First-principles data

Q: What does rVV10 give for sulfur incorporated on the selenium sublattice (site 2 of 4) in GaPSe4 (space group P-1) (1/24 substitution)?
A: The substitution energy is -0.41 eV.

Task: estimate the r2SCAN+rVV10 result for Mn substituting for Rh (site 1 of 2) in IrRh3 (space group I4/mmm) (1 in 24) (remark: doubtful).
Answer: substitution energy -0.91 eV